Computed values

Q: What does DFT-r2SCAN give for neutral Co_Pt in CoPtNi2Al4 in I4/mmm (32 atoms/cell)?
A: The mean outward shift of the defect site's first shell of neighbours is -0.064 Å and the largest shift of a host atom is 0.065 Å.

Task: estimate the DFT-r2SCAN result for neutral V_Ir in Mg3Y4Ir in P4/mmm (32 atoms/cell).
Answer: mean outward shift of the defect site's first shell of neighbours 0.033 Å and largest shift of a host atom 0.039 Å

Task: estimate the DFT-r2SCAN result for neutral V_Sc in Sc3Pd2Zn3 in P-62m (24 atoms/cell).
Answer: mean outward shift of the defect site's first shell of neighbours -0.092 Å and largest shift of a host atom 0.437 Å

Task: estimate the DFT-r2SCAN result for neutral Ti_Hf in ordered Hf0.25Ti0.75N in I4/mmm (32 atoms/cell).
Answer: mean outward shift of the defect site's first shell of neighbours -0.028 Å and largest shift of a host atom 0.051 Å

Q: What does DFT-PBEsol give for neutral Pd_Fe in Fe2Pd5Au in Pbam (32 atoms/cell)?
A: The mean outward shift of the defect site's first shell of neighbours is 0.035 Å and the largest shift of a host atom is 0.051 Å.

Task: estimate the DFT-r2SCAN result for neutral V_Ag in AuAg2Sn in P4/mmm (32 atoms/cell).
Answer: mean outward shift of the defect site's first shell of neighbours -0.054 Å and largest shift of a host atom 0.099 Å

Task: estimate the DFT-r2SCAN result for neutral V_Au in ScNi4Au in F-43m (24 atoms/cell).
Answer: mean outward shift of the defect site's first shell of neighbours -0.009 Å and largest shift of a host atom 0.095 Å

Task: estimate the DFT-r2SCAN result for neutral V_P in SrLa2P2N6 in P-1 (33 atoms/cell).
Answer: mean outward shift of the defect site's first shell of neighbours -0.161 Å and largest shift of a host atom 2.073 Å

Q: What does DFT-r2SCAN give for neutral V_Si (9-fold site) in MgRh6Si4 in P-6m2 (33 atoms/cell)?
A: The mean outward shift of the defect site's first shell of neighbours is -0.040 Å and the largest shift of a host atom is 0.108 Å.

Q: What does DFT-r2SCAN give for neutral V_In (site 2 of 3) in ordered In0.375Ga0.5Al0.125As in Cm (32 atoms/cell)?
A: The mean outward shift of the defect site's first shell of neighbours is -0.219 Å and the largest shift of a host atom is 0.333 Å.

Q: What does DFT-HSE06 give for neutral V_O in Ba2BiNbO6 in R-3 (30 atoms/cell) (remark: doubtful: a label or description may not fit the structure that was computed)?
A: The mean outward shift of the defect site's first shell of neighbours is 0.141 Å.

Q: What does DFT-r2SCAN give for neutral V_K (4-fold site) in K3LiIrO4 in C2/c (36 atoms/cell)?
A: The mean outward shift of the defect site's first shell of neighbours is 0.124 Å and the largest shift of a host atom is 0.293 Å.